Computed values

Within DFT (PBEsol), Mg$_{3}$YLu$_{2}$Co$_{2}$Au in No. 38 (in the unit cell of Mg$_{3}$YLu$_{2}$Ir$_{2}$Au) is found to have an average DOS within approximately ±0.2 eV of the Fermi level of 0.787 states/eV per atom. TiTa$_{2}$Ge$_{6}$ in No. 21 was studied in DFT (PBEsol), where its average DOS within approximately ±0.2 eV of the Fermi level equals 0.274 states/eV per atom. Within SOGGA, ordered CoGa$_{0.2}$Al$_{0.8}$ in No. 123 is found to have an average DOS within approximately ±0.2 eV of the Fermi level of 0.496 states/eV per atom. VWZn in No. 156 ((11$\bar{2}$0) plane strained biaxially by -1%) was studied in DFT (PBEsol), where its average DOS within approximately ±0.2 eV of the Fermi level equals 0.714 states/eV per atom, its ⟨v$_{F}$⟩ equals 3.163 10⁵ m/s, its strain energy equals 3.640 meV atom⁻¹ and its half-trace of the in-plane stress tensor (compression negative) equals -4.267 GPa.